Calculated properties

DFT-HSE06 run on FeAl2B2 in P4/mbm, point defect Cd_{Al}, 1/16 substitution (remark: doubtful) finished: substitution energy E_sub = 2.62 eV
DFT-PBEsol run on KPrS2 in R-3m, point defect Bi_{Pr}, 1/7 substitution (remark: doubtful) finished: substitution energy E_sub = 4.00 eV
r2SCAN+rVV10 run on Ag2SiS3 in Cmc21, point defect Fe_{Si}, 1/6 substitution finished: substitution energy E_sub = 1.38 eV
MS0 run on Ba2ScZrO6 in Fm-3m, point defect Hf_{Zr}, 1/4 substitution (remark: doubtful: it includes the strain energy of another functional's geometry) finished: substitution energy E_sub = -0.33 eV